Q: What does DFT (r2SCAN) give for a Zn atom (bonded to 4 O; to 5 O without the defect; 3.34 Å from the defect) at interstitial H (charge +1; as a hydroxyl; nearest metals In at 2.6 Å, In at 2.6 Å, In at 3.0 Å, Ga at 3.0 Å and Zn at 3.3 Å) in low-density a-InGaZnO4 model with ρ = 4.75 g·cm⁻³ (remark: not checked against measurements; a learned potential made the glass; without the cell's charged background, about 0.2 eV higher per unit of positive charge; with the core hole its sign may differ)?
A: The initial-state Zn 1s binding-energy shift (relative to its element's mean in the defect-free film) is -0.08 eV and the initial-state Zn 1s binding-energy shift (relative to the same atom without the defect) is 0.35 eV.